formula & symmetry & system & method & remark & result & measured \\
\hline
Ni$_6$ZnIn intermetallic & P$\bar{6}$m2 & moments aligned ferromagnetically & WC & - & mean density of states in a window of roughly ±0.2 eV centred on E$_F$ 1.204 states/eV per atom; degree of spin polarisation around E$_F$ -46.59 %; largest atomic spin magnetic moment 0.255 μB & - \\
Pt$_2$SrSbGe & P4/nmm & - & r²SCAN & - & mean density of states in a window of roughly ±0.2 eV centred on E$_F$ 0.442 states/eV per atom & - \\
NiCu2 & C2/m & at 16 GPa & PBEsol & - & mean density of states in a window of roughly ±0.2 eV centred on E$_F$ 0.651 states/eV per atom & - \\
U2TlSe6 & Immm & +3.6% biaxial strain in the (001) plane & HSE06 & - & mean density of states in a window of roughly ±0.2 eV centred on E$_F$ 0.097 states/eV per atom; degree of spin polarisation around E$_F$ 7.54 %; largest atomic spin magnetic moment 1.934 μB & - \\
Pt$_3$TeSe$_3$S$_2$ & Cm & (010) in-plane biaxial strain of -4.5% & HSE06 & - & mean density of states in a window of roughly ±0.2 eV centred on E$_F$ 0.104 states/eV per atom & - \\
La$_2$HfSn$_2$ intermetallic & Immm & - & r²SCAN & - & mean density of states in a window of roughly ±0.2 eV centred on E$_F$ 0.728 states/eV per atom; G$_H$ 39.95 GPa; aggregate Young's modulus Y (VRH) 99.93 GPa; VRH Poisson's ratio 0.251; v$_L$ (polycrystal) 3.970 km/s; transverse wave speed c$_T$ in a polycrystalline solid 2.290 km/s & - \\
RuPtP & F-43m & -0.5% biaxial strain in the (110) plane & MGGAC & - & mean density of states in a window of roughly ±0.2 eV centred on E$_F$ 0.321 states/eV per atom; mean Fermi velocity ⟨v$_F$⟩ 8.903 10⁵ m/s & - \\
arsenic monosulfide (AsS) & F$\bar{4}$3m & - & HSE06+D3(BJ) & - & mean density of states in a window of roughly ±0.2 eV centred on E$_F$ 0.521 states/eV per atom; mean Fermi velocity ⟨v$_F$⟩ 8.364 10⁵ m/s & - \\
HfNbCoSi$_2$ (hafnium niobium cobalt silicide) & C2/m & (010) in-plane biaxial strain of +3% & optB86b-vdW & - & mean density of states in a window of roughly ±0.2 eV centred on E$_F$ 0.616 states/eV per atom & - \\
Ni$_3$In$_2$ intermetallic & P$\bar{3}$m1 & - & PBEsol & - & mean density of states in a window of roughly ±0.2 eV centred on E$_F$ 0.802 states/eV per atom & - \\
Ti$_2$CrRu intermetallic & Fm$\bar{3}$m & - & TM & - & mean density of states in a window of roughly ±0.2 eV centred on E$_F$ 0.975 states/eV per atom; mean Fermi velocity ⟨v$_F$⟩ 3.434 10⁵ m/s; degree of spin polarisation around E$_F$ -71.99 %; largest atomic spin magnetic moment 1.815 μB & - \\
Ru$_2$Ni$_3$Al$_3$Si$_2$ (ruthenium nickel aluminum silicide) & Amm2 & - & HSE06 & - & mean density of states in a window of roughly ±0.2 eV centred on E$_F$ 0.186 states/eV per atom & - \\
Ti4CN & Cmmm & - & r²SCAN & - & mean density of states in a window of roughly ±0.2 eV centred on E$_F$ 0.523 states/eV per atom & - \\
TiPdNi$_4$ intermetallic & F$\bar{4}$3m & -1.2% axial strain in the [001] direction & WC & - & mean density of states in a window of roughly ±0.2 eV centred on E$_F$ 1.071 states/eV per atom & - \\
MgLa$_4$Ag$_2$Zn intermetallic & R$\bar{3}$m & +1% uniaxial deformation along [0001], cell otherwise fixed & HSE06 & - & mean density of states in a window of roughly ±0.2 eV centred on E$_F$ 0.930 states/eV per atom; total energy per atom referenced to zero strain 0.695 meV atom⁻¹; applied uniaxial stress (σ > 0 for tension) 0.762 GPa & - \\
Fe2CoB2 & P4/mbm & - & PBEsol & - & mean density of states in a window of roughly ±0.2 eV centred on E$_F$ 0.933 states/eV per atom; degree of spin polarisation around E$_F$ -28.53 %; largest atomic spin magnetic moment 1.611 μB; magnetocrystalline anisotropy K per atom (K > 0 for an easy axis) -0.004 meV atom⁻¹; orbital magnetic moment of the most magnetic element 0.024 μB; G$_H$ 128.0 GPa & - \\
Sc$_3$VCo$_4$ intermetallic & R$\bar{3}$m & - & r²SCAN & doubtful & mean density of states in a window of roughly ±0.2 eV centred on E$_F$ 0.401 states/eV per atom; degree of spin polarisation around E$_F$ 55.21 %; largest atomic spin magnetic moment 1.353 μB & - \\
CsCuF$_4$ (cesium copper fluoride) & P4/mmm & - & LDA & - & mean density of states in a window of roughly ±0.2 eV centred on E$_F$ 0.238 states/eV per atom & - \\
Ti$_2$Te$_3$ (titanium telluride) & R$\bar{3}$ & - & r²SCAN & - & mean density of states in a window of roughly ±0.2 eV centred on E$_F$ 0.694 states/eV per atom & - \\
Hf$_2$Ti$_2$IrCu intermetallic & P4/mmm & (001) in-plane biaxial strain of -2.4% & TM & - & mean density of states in a window of roughly ±0.2 eV centred on E$_F$ 0.494 states/eV per atom & - \\
Bi$_3$S$_4$ (bismuth sulfide) & R$\bar{3}$m & ε$_{biax}$ = +1.6% in the (0001) plane, all other strains zero & HSE06+D3(BJ) & - & mean density of states in a window of roughly ±0.2 eV centred on E$_F$ 0.293 states/eV per atom; total energy per atom referenced to zero strain 5.874 meV atom⁻¹; average in-plane stress (tensile positive) 2.251 GPa & - \\
Nb$_3$Ru$_4$In intermetallic & R$\bar{3}$m & (0001) in-plane biaxial strain of +0.75% & r2SCAN+D3(BJ)-ATM & - & mean density of states in a window of roughly ±0.2 eV centred on E$_F$ 1.012 states/eV per atom; total energy per atom referenced to zero strain 2.121 meV atom⁻¹; average in-plane stress (tensile positive) 2.686 GPa & - \\
Pd$_4$Co$_3$Sn$_2$ intermetallic & C2/m & - & PBEsol & - & mean density of states in a window of roughly ±0.2 eV centred on E$_F$ 1.072 states/eV per atom; degree of spin polarisation around E$_F$ -63.20 %; largest atomic spin magnetic moment 1.633 μB & - \\
Sr$_2$Zn$_2$GeSn & P$\bar{6}$m2 & - & PBEsol & - & mean density of states in a window of roughly ±0.2 eV centred on E$_F$ 0.289 states/eV per atom; G$_H$ 33.12 GPa; aggregate Young's modulus Y (VRH) 80.14 GPa; elastic constant C$_{11}$ 114.5 GPa; elastic constant C$_{12}$ 28.28 GPa; elastic constant C$_{13}$ 26.50 GPa & - \\
LiNi5 & Cmmm & - & PBEsol & - & mean density of states in a window of roughly ±0.2 eV centred on E$_F$ 1.238 states/eV per atom; degree of spin polarisation around E$_F$ -68.11 %; largest atomic spin magnetic moment 0.526 μB; relative total energy (P$\bar{6}$2m phase taken as zero) -0.68 meV atom⁻¹ & - \\
D03 trimanganese silicide & - & - & r²SCAN & - & mean density of states in a window of roughly ±0.2 eV centred on E$_F$ 0.573 states/eV per atom; mean Fermi velocity ⟨v$_F$⟩ 2.630 10⁵ m/s; degree of spin polarisation around E$_F$ 59.69 %; largest atomic spin magnetic moment 2.856 μB & ordered moment = 1.72 μB (DO3, for Mn, B site) \\
Nb$_3$Co$_3$Al$_2$ intermetallic & R32 & - & N12 & - & mean density of states in a window of roughly ±0.2 eV centred on E$_F$ 0.847 states/eV per atom & - \\
AsTe & Fm-3m & +1.2% shear strain between [001] and [110] & PBEsol & - & mean density of states in a window of roughly ±0.2 eV centred on E$_F$ 0.496 states/eV per atom; mean Fermi velocity ⟨v$_F$⟩ 15.75 10⁵ m/s & - \\
PtAg & R-3m & at 7.5 GPa & TPSS & - & mean density of states in a window of roughly ±0.2 eV centred on E$_F$ 0.653 states/eV per atom; mean Fermi velocity ⟨v$_F$⟩ 5.512 10⁵ m/s & - \\
CrB-type scandium monosilicide & Cmcm & - & vdW-DF & - & mean density of states in a window of roughly ±0.2 eV centred on E$_F$ 0.547 states/eV per atom; mean Fermi velocity ⟨v$_F$⟩ 4.077 10⁵ m/s & - \\
Pt$_5$Cu intermetallic & Cmmm & - & LDA & - & mean density of states in a window of roughly ±0.2 eV centred on E$_F$ 1.057 states/eV per atom & - \\
NbSrPO$_2$ & P4/mmm & - & MS-PBEl & - & mean density of states in a window of roughly ±0.2 eV centred on E$_F$ 0.086 states/eV per atom & - \\